* a-InGaZnO4 (cooling rate 3 K/ps), O atom (of a hydroxyl; neighbours Ga at 1.84 Å (which has 4 O), In at 2.12 Å (5 O); H at 1.004 Å; 1.0 Å from the defect) at interstitial H (charge +1; as a hydroxyl; nearest metals Ga at 2.4 Å, In at 2.6 Å, Zn at 2.7 Å, Zn at 2.7 Å and Ga at 2.9 Å): r2SCAN (remark: not checked against measurements; a learned potential made the glass; without the cell's charged background, about 0.2 eV higher per unit of positive charge; with the core hole its sign may differ) O 1s BE shift (initial state only) vs. mean O BE of the defect-free film 0.68 eV, O 1s binding energy shift without final-state effects, relative to the same atom in the absence of the defect 1.28 eV